SrHfO3(001)/NiAl(110) junction / r²SCAN+rVV10 (remark: an idealized interface; this method failed its lab check) / inverse interface capacitance with frozen ions: 0.7 m²/F / added equivalent oxide thickness with frozen ions: 0.2 Å
AlGaN2(010)/hexagonal Co(10-11) junction / r²SCAN+rVV10 (remark: an idealized interface; this method failed its lab check) / inverse interface capacitance with frozen ions: -1.4 m²/F / added equivalent oxide thickness with frozen ions: -0.5 Å
LaOF(001)/Pd(100) junction / r²SCAN+rVV10 (remark: an idealized interface; this method failed its lab check) / inverse interface capacitance with frozen ions: -1.0 m²/F / added equivalent oxide thickness with frozen ions: -0.3 Å
cubic ZrO2(111)/single-layer MoS2 junction / r²SCAN+rVV10 (remark: an idealized interface; this method failed its lab check) / inverse interface capacitance with frozen ions: 10.3 m²/F / added equivalent oxide thickness with frozen ions: 3.5 Å
tetragonal ZrO2(001)/Cu(100) junction / r²SCAN+rVV10 (remark: an idealized interface; this method failed its lab check) / inverse interface capacitance with frozen ions: -0.2 m²/F / added equivalent oxide thickness with frozen ions: -0.1 Å
HfSiO4(101)/phosphorene junction / r²SCAN+rVV10 (remark: an idealized interface; this method failed its lab check) / inverse interface capacitance with frozen ions: 2.9 m²/F / added equivalent oxide thickness with frozen ions: 1.0 Å
P63/mmc BN(0001) on P63/mmc Ti(0001) / r²SCAN+rVV10 (remark: an idealized interface; this method failed its lab check) / inverse interface capacitance with frozen ions: -6.6 m²/F / added equivalent oxide thickness with frozen ions: -2.3 Å
HfO2(011) (Pbca)/single-layer WSe2 junction / r²SCAN+rVV10 (remark: an idealized interface; this method failed its lab check) / inverse interface capacitance with frozen ions: 8.5 m²/F / added equivalent oxide thickness with frozen ions: 2.9 Å
Zr3GeO8(001)/Ni(100) junction / r²SCAN+rVV10 (remark: an idealized interface; this method failed its lab check) / inverse interface capacitance with frozen ions: -1.1 m²/F / added equivalent oxide thickness with frozen ions: -0.4 Å
SiC2N4(100) (distorted by relaxation)/Nb(100) junction / r²SCAN+rVV10 (remark: an idealized interface; this method failed its lab check) / inverse interface capacitance with frozen ions: -9.3 m²/F / added equivalent oxide thickness with frozen ions: -3.2 Å